Calculated properties

We ran harmonic transition-state theory on rev-vdW-DF2 on scission of surface-bound CH$_3$C(CH)CH into surface-bound CH$_3$CCH and CH on Mo(110) (remark: this method missed its lab check on barriers) and found that its log10 k$_f$(200 °C) in s⁻¹ is 10.3, its log10 k$_f$(300 °C) in s⁻¹ is 10.7, its log10 k$_f$(400 °C) in s⁻¹ is 11.0 and its log10 of the reverse rate coefficient in s⁻¹ per surface site at 300 °C, for unit coverages of the reacting species is 0.2.
We ran HSE06-D3(BJ)//r2SCAN+rVV10 with a ωB97M-V cluster correction on the reaction O-H* + AlMe3 → O-AlMe2* + CH4 (first ligand exchange) on Si(100)-(2×1):OH,H (1 OH + 1 H per dimer, all OH on one side of the row) (1.18 nm² cell) (remark: r2SCAN+rVV10 missed its lab check on barriers) and found that its E$_{act}$ (adsorbed reactants → TS) is 0.82 eV, its TS energy relative to isolated reactants is -0.51 eV and its back-reaction barrier from the surface-bound products is 2.10 eV.
When the removal of one surface atom as H2O(g) on initially bare amorphous HfO2, after adsorbing 7.5 HF per nm² (1.20 nm² cell) is calculated with r2SCAN+rVV10 (remark: not checked against measurements; a rebuilt layer, which a real surface needn't reach; an upper bound; one patch of a glass that a learned potential made), the energy required for removal at the least strongly held site found, any ligands being taken from the surface is 1.33 eV.
When CH$_3$CH$_2$CH$_2$C(ads) → CH$_3$CH$_2$CHC(ads) + H(ads) on hexagonal MoSi$_2$(10$\bar{1}$1) (Si termination) is calculated with optB88-vdW//rev-vdW-DF2 (remark: the same calculation in rev-vdW-DF2 missed its lab check), the activation energy (E$_a$) relative to the adsorbed reactant state is 0.42 eV.
We ran transition-state theory on ωB97M(2)//PBE0-D3(BJ) on the gas-phase reaction SnH3(OEt) → SnH4 + MeCHO (remark: not checked against measurements) and found that its log10 of the HPL rate constant k∞ in s⁻¹ at 200 °C is -11.3, its log10 of the HPL rate constant k∞ in s⁻¹ at 300 °C is -6.9 and its log10 of the HPL rate constant k∞ in s⁻¹ at 400 °C is -3.9.
When Pt$_\text{Ga}$ in zinc blende gallium(III) arsenide is calculated with DD-RSH-CAM (remark: spin-orbit coupling matters here, and is left out; less sure for a partly filled d or f shell), the (0/+) CTL above the VBM is 0.34 eV, the (0/+) CTL below the CBM is 1.23 eV, the (−/0) CTL above the VBM is 0.74 eV, the (−/0) CTL below the CBM is 0.83 eV, the (2−/−) CTL above the VBM is 1.21 eV and the (2−/−) CTL below the CBM is 0.36 eV.
When antipolar orthorhombic (Pbca) ZrO2 with Ca on 3.12% of the cation sites and compensating vacancies on 1.56% of the O sites (clamped to the polar phase's (001) plane at -3% biaxial strain, in its own lowest orientation, one quasi-random Zr31CaO63 cell) is calculated with r2SCAN+rVV10 (remark: not checked against measurements), the energy above the polar Pca2_1 film is -84.7 meV per formula unit.
We ran CCSD(T)//ωB97X-D3(BJ) on the gas-phase ion-pair formation e⁻ + AlMe2(AsH3) → AlMe2⁻ + AsH3⁺ + e⁻ (remark: not checked against measurements) and found that its thermodynamic threshold energy at 0 K is 8.99 eV.
We ran RPBE//r2SCAN+rVV10 on the reaction O-SiMe2(NMe2)* + O3 → O-SiMe(NMe2)(CH2-OOOH)* (oxidant's insertion; following O-H* + SiMe2(NMe2)2 → O-SiMe2(NMe2)* + HNMe2; the grafted Si is bonded to one O of the surface) on SiO$_2$(101) surface (α-cristobalite) bearing 4.9 OH/nm² as single silanols (1.63 nm² cell) (remark: not checked against measurements) and found that its E(product) − E(separated reactants) is -0.84 eV and its reaction energy at the most stable site found, from separated reactants to product is -1.17 eV.
When a single gas-phase pair of neutral P and Hg atoms (lowest electronic state found, spin-unrestricted) is calculated with scalar-relativistic r2SCAN, the ⟨S²⟩(R = 0.25 Å) is 0.76, the ⟨S²⟩(R = 0.3 Å) is 0.76, the ⟨S²⟩(R = 0.35 Å) is 0.75, the ⟨S²⟩(R = 0.4 Å) is 0.75, the ⟨S²⟩(R = 0.45 Å) is 0.75 and the ⟨S²⟩(R = 0.5 Å) is 0.75.
When gaseous AuS (name: gold monosulfide) is calculated with binary-encounter-Bethe (BEB) theory on Hartree-Fock orbitals with an ωB97M-V threshold (remark: not checked against measurements; Hartree-Fock's electronic state may differ from DFT's), the total ionization cross section at an incident electron energy of 70 eV is 9.53 Å², the total ionization cross section at an incident electron energy of 100 eV is 9.18 Å², the total ionization cross section at an incident electron energy of 200 eV is 7.29 Å², the total ionization cross section at an incident electron energy of 500 eV is 4.32 Å² and the total ionization cross section at an incident electron energy of 1000 eV is 2.63 Å².
When O diffusion in bulk fcc Rh is calculated with RPBE (remark: the same calculation in r2SCAN missed its lab check), the Q$_d$, including any defect formation is 1.33 eV.
We ran r²SCAN on Na$_\text{B}$ in boron nitride (#216) (charge +1, 3 unpaired electrons) and found that its minimum principal value of the onsite force-constant tensor Φ$_{ii}$ of the sodium atom is 17.2 eV/Å², its Na self-force constant in the principal direction of intermediate stiffness is 17.2 eV/Å² and its Na self-force constant along the stiffest principal axis is 18.7 eV/Å².
We ran RPBE on aluminium nitride (#186) (wurtzite structure, under a constant hydrostatic pressure of 4 GPa, in tension along [0001], other stresses relaxed, stress and strain counted from the hydrostatic state) and found that its σ$_{true}$ at 15% tensile strain is 40.3 GPa, its σ$_{true}$ at 16.2% tensile strain is 40.5 GPa, its σ$_{true}$ at 17.5% tensile strain is 40.2 GPa and its σ$_{true}$ at 20% tensile strain is 36.3 GPa.
When Mg_i in amorphous SiO$_2$ (mean over cells' lowest sites) is calculated with r²SCAN (remark: not checked against measurements; a learned potential made the glass), the (0/2+) CTL above the VBM is 3.44 eV.
When GaN:Y (16.7 cat%), layered hexagonal structure with the layers fixed flat (clamped to the wurtzite phase's (0001) plane at +2% biaxial strain, one quasi-random Ga40Y8N48 cell) is calculated with GGA-PBEsol (remark: not checked against measurements), the energy relative to the wurtzite film is 336.3 meV per formula unit.